DFT results

Nb3TeCl7 (P-3m1) by r2SCAN+rVV10 shifted to the HSE06 gap => refractive index at long wavelengths 2.58, electronic permittivity 6.65, refractive index at 589 nm 2.43, birefringence at long wavelengths 0.383, birefringence at 589 nm 0.050, onset of direct absorption at 1 per μm 1.59 eV
C15H14BrN3O4 (P21) by r2SCAN+rVV10 shifted to the HSE06 gap => refractive index at long wavelengths 1.80, electronic permittivity 3.22, refractive index at 589 nm 1.85, birefringence at long wavelengths 0.261, birefringence at 589 nm 0.291, Abbe number 18
CsNdGeI6 (P312) by r2SCAN+rVV10 shifted to the HSE06 gap => refractive index at long wavelengths 2.09, electronic permittivity 4.36, refractive index at 589 nm 2.22, birefringence at long wavelengths 0.048, birefringence at 589 nm 0.082, Abbe number 11
RbSnP (P63mc) by r2SCAN+rVV10 shifted to the HSE06 gap => refractive index at long wavelengths 2.87, electronic permittivity 8.22, refractive index at 589 nm 3.49, birefringence at long wavelengths 0.302, birefringence at 589 nm 0.550, onset of direct absorption at 1 per μm 1.54 eV